As measured, GaP (F-43m) has an ionisation energy of 5.83 eV (photothreshold). HSE06@PBE gives the (101̄0) hexagonal GaP surface (10.0 Å thick film) an ionization potential of 5.66 eV.
PBE predicts that the (112̄0) MnCdSeTe surface (R3m) (8.7 Å thick film) (remark: not the ground state) has an ionization potential of 4.71 eV.
PBE+rVV10L gives a sheet of WS3 (P4/ncc) (3 layers) an ionization potential of 5.83 eV.
r2SCAN predicts that the (112̄0) ZnCdSe₂ surface (R3m) (12.6 Å thick film) has an ionization potential of 5.99 eV.
PBE gives a two-dimensional (2D) nanosheet of ZnMg₂Cl₆ an ionization potential of 8.06 eV.
LDA gives the (1 1 0) chalcopyrite AlCuSe₂ surface (5.9 Å thick film) an ionization potential of 5.71 eV.
PBEsol gives the (0 1 0) AlIn₄P₄Sb surface (Cm) (4.2 Å thick film) an ionization potential of 5.34 eV.
LDA predicts that a two-dimensional (2D) nanosheet of CdTeMoO₆ (P4̄2₁m) (number of layers: 2) has an ionization potential of 8.19 eV.